Computed values

## clean GaSb(110), etch step CH3F(g) → CH3 (on 1 Sb) + F (on 1 Ga) (CH3F breaking its C-F bond), cell area 1.58 nm²
r²SCAN+rVV10 results
remark: charges from the smooth valence density
total Bader charge of the atoms that came from the gas (at the transition state): -0.29 e
total Bader charge of the atoms that came from the gas (with the products adsorbed): -0.95 e

## h-La2O3(0001), bare, etch step COF2(g) → COF (on 1 La and 1 O) + F (on 3 La), with the surface's La-O formed (COF2 breaking its C-F bond), cell area 1.20 nm²
r²SCAN+rVV10 results
remark: the saddle covers only a later part of the step; charges from the smooth valence density
total Bader charge of the atoms that came from the gas (at the transition state): -0.29 e